First-principles data

Q: What does GGA-PBEsol give for Rb2NiF5 (space group P4/mmm, no. 123) (spins ferromagnetic) (remark: doubtful)?
A: The V/N is 18 Å3/atom.

Q: What does r2SCAN+rVV10 give for SnC6Si (space group Amm2, no. 38) (-2% uniaxial strain along [010]) (remark: doubtful: two programs disagree under rev-vdW-DF2)?
A: The c-axis lattice parameter is 13.68 Å.